DFT results

Q: What does GGA-PBE give for La3Pb (space group Pm-3m) (remark: doubtful)?
A: The mean Fermi speed is 2.989 10⁵ m/s.

Q: What does SevenNet-l3i5 (machine-learned potential) give for orthorhombic ZrTi₂Ba₃O₉ (space group Amm2, orthorhombic)?
A: The average volume per atom is 14 Å³ per atom.

Q: What does GGA-PBEsol give for hexagonal Cd₂AsBr (space group P-6m2, hexagonal)?
A: The average volume per atom is 25 Å³ per atom.

Q: What does DFT-LDA give for orthorhombic AlInAsSb (space group Pmm2, orthorhombic) (remark: doubtful: it includes the strain energy of another functional's geometry)?
A: The enthalpy of formation is -0.2 eV atom⁻¹.

Task: estimate the DFT-LDA result for tetragonal Al₄CoRhIr₂ (space group P4/mmm, tetragonal).
Answer: net magnetization 0.0 Bohr magnetons per atom

Q: What does GGA-PBEsol give for cubic Ir₃Fe (space group Pm-3m, cubic) (remark: not the ground state)?
A: The average volume per atom is 13 Å³ per atom.

Task: estimate the GGA-PBEsol result for tetragonal Li₂BaSe₂ (space group I4/mmm, tetragonal).
Answer: average volume per atom 22 Å³ per atom

Task: estimate the HSE06@PBE result for rhombohedral Pb₃P₂O₈ (biaxially strained by +1% in the (11-20) plane).
Answer: calculated Eg (direct) 4.735 eV